DFT results

With HSE06 on r²SCAN geometries, we obtain for an O atom (bonded to 3 Ga; 3.93 Å from the defect) at an O vacancy (charge 0; the missing O was bonded to 2 Ga and 1 Zn; nearest metals Ga at 1.4 Å, Ga at 1.7 Å, Zn at 2.1 Å, Ga at 3.5 Å and Ga at 3.8 Å) in amorphous Ga-Zn mixed oxide with a molar Ga-to-Zn ratio of 2:1 (remark: such values missed their lab check; a learned potential made the glass) an oxygen-17 quadrupolar coupling C_Q of 5.75 MHz.
With r²SCAN with semicore states, we obtain for an O atom (bonded to 1 Ga and 2 Zn at 1.80 to 1.98 Å) in amorphous In-Ga-Zn oxide (In:Ga:Zn = 1:3:2) (defect-free, quenched sample 8) (remark: such values missed their lab check; a learned potential made the glass) an oxygen-17 quadrupolar coupling C_Q of 4.50 MHz.
Calculations on an O atom (bonded to 1 Ga and 3 Zn; 3.14 Å from the defect) at interstitial H (charge -1; as H on metal; nearest metals Zn at 1.6 Å, Zn at 1.8 Å, Zn at 2.6 Å, Ga at 2.9 Å and Ga at 3.4 Å) in a-In–Ga–Zn–O with cation ratio In:Ga:Zn = 1:3:6 with LAK on r²SCAN geometries (remark: such values missed their lab check; a learned potential made the glass; usually not the lowest form at this charge; includes a lasting rearrangement of the glass) yield an oxygen-17 quadrupolar coupling C_Q of -2.79 MHz.
Calculations on an O atom (bonded to 3 Ga; 3.37 Å from the defect) at interstitial H (charge +1; as a hydroxyl; nearest metals Ga at 2.3 Å, Ga at 2.5 Å, Ga at 2.5 Å, Ga at 2.7 Å and Ga at 3.2 Å) in amorphous In-Ga oxide (In:Ga = 1:5) with LAK on r²SCAN geometries (remark: such values missed their lab check; a learned potential made the glass) yield an oxygen-17 quadrupolar coupling C_Q of 5.05 MHz.
Calculations on an O atom (bonded to 4 Zn; 3.05 Å from the defect) at an O vacancy (charge +2; the missing O was bonded to 2 In and 2 Zn; nearest metals Zn at 2.2 Å, In at 2.5 Å, Zn at 2.6 Å, In at 2.6 Å and Zn at 3.3 Å) in amorphous In-Zn mixed oxide with a molar In-to-Zn ratio of 1:2 with HSE06 on r²SCAN geometries (remark: such values missed their lab check; a learned potential made the glass) yield an oxygen-17 quadrupolar coupling C_Q of -3.06 MHz.
Calculations on an O atom (bonded to 3 In and 1 Zn at 1.97 to 2.33 Å) in amorphous In-Zn mixed oxide with a molar In-to-Zn ratio of 2:1 (no defects, quench #7) with LAK on r²SCAN geometries (remark: such values missed their lab check; a learned potential made the glass) yield an oxygen-17 quadrupolar coupling C_Q of 0.94 MHz.
Calculations on an O atom (of a hydroxyl; neighbours Ga at 2.08 Å (which has 5 O), Ga at 2.12 Å (5 O), In at 2.28 Å (3 O); H at 0.974 Å; 0.97 Å from the defect) at interstitial H (charge -1; as a hydroxyl; nearest metals Ga at 2.4 Å, Ga at 2.5 Å, In at 2.5 Å, Ga at 3.3 Å and Ga at 3.5 Å) in a-In–Ga–Zn–O with cation ratio In:Ga:Zn = 1:4:1 with r2SCAN (remark: such values missed their lab check; a learned potential made the glass; the structure isn't a minimum in HSE06; metals trap two of the electrons, and in HSE06 such forms are almost never as stable as charge +1; includes a lasting rearrangement of the glass) yield an oxygen-17 quadrupolar coupling C_Q of -6.51 MHz and an EFG tensor asymmetry of 0.16.
Calculations on an O atom (bonded to 1 Ga and 2 Zn; 2.62 Å from the defect) at interstitial H (charge -1; as H on metal; nearest metals Zn at 1.7 Å, Zn at 1.7 Å, Zn at 2.8 Å, Zn at 3.1 Å and Ga at 3.2 Å) in amorphous Ga-Zn mixed oxide with a molar Ga-to-Zn ratio of 1:1 with LAK on r²SCAN geometries (remark: such values missed their lab check; a learned potential made the glass; usually not the lowest form at this charge; the sign means little, as η is near 1) yield an oxygen-17 quadrupolar coupling C_Q of 4.27 MHz.
Calculations on an O atom (of a hydroxyl; neighbours In at 2.11 Å (which has 6 O), In at 2.14 Å (6 O), In at 2.35 Å (6 O); H at 0.975 Å; 0.97 Å from the defect) at interstitial H (charge -1; as a hydroxyl; nearest metals In at 2.4 Å, In at 2.5 Å, In at 2.5 Å, In at 2.6 Å and Ga at 3.0 Å) in amorphous In-Ga oxide (In:Ga = 2:1) with HSE06 on r²SCAN geometries (remark: such values missed their lab check; a learned potential made the glass; metals trap two of the electrons, and in HSE06 such forms are almost never as stable as charge +1; includes a lasting rearrangement of the glass) yield an oxygen-17 quadrupolar coupling C_Q of -5.24 MHz and an EFG tensor asymmetry of 0.35.
Calculations on an O atom (bonded to 3 In; 3.84 Å from the defect) at an O vacancy holding two H (charge 0; as two H on metals; the missing O was bonded to 2 In and 1 Zn; nearest metals Zn at 1.9 Å, In at 2.2 Å, In at 2.4 Å, Zn at 3.2 Å and In at 3.4 Å) in amorphous In-Zn mixed oxide with a molar In-to-Zn ratio of 5:1 with r2SCAN (remark: such values missed their lab check; a learned potential made the glass; the structure isn't a minimum in HSE06) yield an oxygen-17 quadrupolar coupling C_Q of 5.57 MHz and an EFG tensor asymmetry of 0.43.
With HSE06 on r²SCAN geometries, we obtain for an O atom (bonded to 2 In and 2 Zn; 3.67 Å from the defect) at an O vacancy (charge 0; the missing O was bonded to 1 In and 3 Zn; nearest metals Zn at 1.7 Å, In at 1.8 Å, Zn at 2.1 Å, Zn at 2.2 Å and Zn at 3.2 Å) in amorphous In-Zn mixed oxide with a molar In-to-Zn ratio of 1:5 (remark: such values missed their lab check; a learned potential made the glass; includes a lasting rearrangement of the glass) an oxygen-17 quadrupolar coupling C_Q of 3.81 MHz.
Calculations on an O atom (bonded to 1 In and 2 Ga; 3.42 Å from the defect) at interstitial H (charge +1; as a hydroxyl; nearest metals Ga at 2.5 Å, Ga at 2.6 Å, Ga at 2.6 Å, Zn at 2.7 Å and In at 2.8 Å) in a-In–Ga–Zn–O with cation ratio In:Ga:Zn = 2:3:1 with r2SCAN (remark: such values missed their lab check; a learned potential made the glass) yield an oxygen-17 quadrupolar coupling C_Q of 4.48 MHz and an EFG tensor asymmetry of 0.57.
Calculations on an O atom (bonded to 1 In, 2 Ga and 1 Zn; 3.46 Å from the defect) at interstitial H (charge +1; as a hydroxyl; nearest metals In at 2.6 Å, Zn at 2.7 Å, In at 2.8 Å, Zn at 2.9 Å and In at 3.0 Å) in a-In–Ga–Zn–O with cation ratio In:Ga:Zn = 1:2:1 with HSE06 on r²SCAN geometries (remark: such values missed their lab check; a learned potential made the glass; the sign means little, as η is near 1) yield an oxygen-17 quadrupolar coupling C_Q of 2.80 MHz.
With r²SCAN with semicore states, we obtain for an O atom (bonded to 2 In and 2 Zn at 2.03 to 2.20 Å) in a-In–Ga–Zn–O with cation ratio In:Ga:Zn = 5:1:6 (no defects, quench #6) (remark: such values missed their lab check; a learned potential made the glass) an oxygen-17 quadrupolar coupling C_Q of -1.06 MHz.
With HSE06 on r²SCAN geometries, we obtain for an O atom (bonded to 2 In and 2 Zn; 3.05 Å from the defect) at an O vacancy (charge 0; the missing O was bonded to 3 In and 1 Zn; nearest metals Zn at 1.6 Å, In at 2.0 Å, In at 2.0 Å, In at 2.9 Å and In at 3.1 Å) in amorphous In-Zn oxide (In:Zn = 1:1) (remark: such values missed their lab check; a learned potential made the glass) an oxygen-17 quadrupolar coupling C_Q of -3.26 MHz.
Calculations on an O atom (bonded to 1 Ga and 3 Zn; 3.93 Å from the defect) at an O vacancy holding one H (charge -1; as H on metal; the missing O was bonded to 1 Ga and 3 Zn; nearest metals Ga at 1.6 Å, Zn at 1.7 Å, Zn at 2.1 Å, Zn at 2.2 Å and Zn at 3.0 Å) in amorphous Ga-Zn oxide (Ga:Zn = 1:5) with HSE06 on r²SCAN geometries (remark: such values missed their lab check; a learned potential made the glass; it may ionize in a larger cell; metals trap two of the electrons, and in HSE06 such forms are almost never as stable as charge +1) yield an oxygen-17 quadrupolar coupling C_Q of -3.81 MHz.